compound, symmetry, functional, result
CuTi2S4, R-3m, r2SCAN, ⟨q_Bader⟩(Cu) 0.58 e; ⟨q_Bader⟩(Ti) 1.78 e; ⟨q_Bader⟩(S) -1.04 e
FeNd3O6, "Cmc21, No. 36", r2SCAN+U, ⟨q_Bader⟩(Nd) 2.19 e; ⟨q_Bader⟩(Fe) 1.73 e; ⟨q_Bader⟩(O) -1.39 e
Ag3BaSn, "Imma, No. 74", r2SCAN, ⟨q_Bader⟩(Ba) 1.33 e; ⟨q_Bader⟩(Ag) -0.36 e; ⟨q_Bader⟩(Sn) -0.27 e
Au2Cu5Ga2, "P-1, No. 2", r2SCAN, ⟨q_Bader⟩(Cu) 0.05 e; ⟨q_Bader⟩(Au) -0.51 e; ⟨q_Bader⟩(Ga) 0.39 e